SrAgScTe3 in Pnma
functional: r2SCAN+rVV10
4d-projected electron count per Ag site in the occupied bands: 9.9
Ag 4d-band center vs. VBM (occupied states): -4.62 eV
3d-projected electron count per Sc site in the occupied bands: 1.7
Sc 3d-band center vs. VBM (occupied states): -2.49 eV
5s-projected electron count per Te site in the occupied bands: 1.8
Te 5s-band center vs. VBM (occupied states): -11.08 eV

Sr3La2N4 in C2/m
functional: r2SCAN meta-GGA
5d-projected electron count per La site in the occupied bands: 1.9
occupied La 5d band center relative to the Fermi level: -2.20 eV
4f-projected electron count per La site in the occupied bands: 0.2
occupied La 4f band center relative to the Fermi level: -1.15 eV
2p-projected electron count per N site in the occupied bands: 4.3
occupied N 2p band center relative to the Fermi level: -1.10 eV